| compound | space group | system | theory | remark | result |
|---|---|---|---|---|---|
| Si-I | - | defect pair of an Au substitutional and an In substitutional, charge -1, spin 1/2, about Cs symmetry, nucleus: Au with 3 Si at 2.35 to 2.39 Å and 1 In at 2.74 Å, part of the defect, 2.38 Å from the atom with the most spin | r²SCAN on HSE06 geometries | - | spin density integrated over the atom's Voronoi cell 0.162 electrons |
| diamond (C) | - | Tc substitutional, charge +1, spin 1, about Td symmetry, nucleus: Tc with 12 C at 1.84 to 2.58 Å, part of the defect and with the most spin | HSE | - | spin density integrated over the atom's Voronoi cell 1.580 electrons; PAW-sphere s spin population of the atom 0.012 electrons; net p-electron spin within the atom's projector augmented-wave sphere -0.005 electrons; atomic d spin population ρ_d (PAW sphere) 1.516 electrons; N_f↑ − N_f↓ in the atom's PAW sphere -0.001 electrons |
| anatase TiO2 | I4_1/amd, tetragonal | Ni-on-Ti substitution, charge -1, spin 1/2, about D2d symmetry, nucleus: Ti with 6 O at 1.93 to 2.03 Å, 2.99 Å from the atom with the most spin, mean of 4 alike | r²SCAN on HSE06 geometries | - | spin density integrated over the atom's Voronoi cell 0.003 electrons |
| monoclinic HfO2 | P2_1/c, monoclinic | defect pair of a Nb-on-Hf substitution and an O self-interstitial, charge 0, spin 1/2, about C1 symmetry, nucleus: Hf with 7 O at 2.05 to 2.26 Å, 3.12 Å from the atom with the most spin | PBEsol on HSE06 geometries | this charge is never the stable one | spin density integrated over the atom's Voronoi cell -0.004 electrons |
| zinc-blende GaAs | F-43m | Ga on As's site next to S on As's site, charge 0, spin 1/2, about C1 symmetry, nucleus: Ga with 1 Ga at 2.37 Å and 3 As at 2.46 to 2.47 Å, 2.37 Å from the atom with the most spin | DD-PBE0 on HSE06 geometries | sensitive to the k-mesh | spin density integrated over the atom's Voronoi cell 0.003 electrons |
| 4H-SiC | P63mc | Cl on C's site next to P on Si's site, 4H polytype, charge +1, spin 1/2, on the hexagonal site of C and the hexagonal site of Si, about Cs symmetry, nucleus: P with 3 C at 1.81 Å and 3 Si at 2.47 Å, part of the defect, 4.25 Å from the atom with the most spin | DD-PBE0 on HSE06 geometries | - | spin density integrated over the atom's Voronoi cell 0.000 electrons |
| monoclinic ZrO2 | P2_1/c, monoclinic | defect pair of a Ti-on-Zr substitution and an O vacancy, charge -1, spin 1/2, on the O site with 3 Zr at a mean 2.09 Å, about C1 symmetry, nucleus: Ti with 6 O at 2.04 to 2.40 Å, part of the defect and with the most spin | DD-PBE0 on HSE06 geometries | - | spin density integrated over the atom's Voronoi cell 1.065 electrons |
| 3C-GaP | - | W-on-Ga substitution, charge +1, spin 1, about Td symmetry, nucleus: P with 1 W at 2.36 Å and 3 Ga at 2.40 Å, 2.36 Å from the atom with the most spin, mean of 4 alike | PBEsol on HSE06 geometries | - | spin density integrated over the atom's Voronoi cell 0.045 electrons |
| α-quartz SiO2 | - | defect pair of a Hf-on-Si substitution and an O self-interstitial, charge +2, spin 1, about C1 symmetry, nucleus: Si with 4 O at 1.56 to 1.90 Å, 2.73 Å from the atom with the most spin | PBEsol on HSE06 geometries | - | spin density integrated over the atom's Voronoi cell 0.027 electrons |
| corundum (Al2O3) | - | defect pair of a F-on-O substitution and a Ge-on-Al substitution, charge -1, spin 1/2, about C1 symmetry, nucleus: F with 3 Al at 1.80 to 2.02 Å, part of the defect, 2.24 Å from the atom with the most spin | PBEsol on HSE06 geometries | this charge is never the stable one | spin density integrated over the atom's Voronoi cell 0.023 electrons |
| cubic Y2O3 | Ia-3, cubic | defect pair of a Ge-on-Y substitution and interstitial H, charge -1, spin 1/2, on the Y site with 6 O at a mean 2.28 Å, about C1 symmetry, nucleus: Y with 6 O at 2.13 to 2.37 Å, 3.42 Å from the atom with the most spin | HSE | this charge is never the stable one | spin density integrated over the atom's Voronoi cell 0.038 electrons; PAW-sphere s spin population of the atom 0.001 electrons; net p-electron spin within the atom's projector augmented-wave sphere 0.007 electrons; atomic d spin population ρ_d (PAW sphere) 0.017 electrons; N_f↑ − N_f↓ in the atom's PAW sphere 0.002 electrons |
| ordered Hf0.5Zr0.5O2 | Pc, monoclinic | defect pair of an Al-on-Hf substitution and a W-on-Hf substitution, polar orthorhombic phase, Hf and Zr in alternate (001) planes, charge 0, spin 1/2, about C1 symmetry, nucleus: W with 7 O at 1.89 to 2.29 Å, part of the defect and with the most spin | DD-PBE0 on HSE06 geometries | - | spin density integrated over the atom's Voronoi cell 0.745 electrons |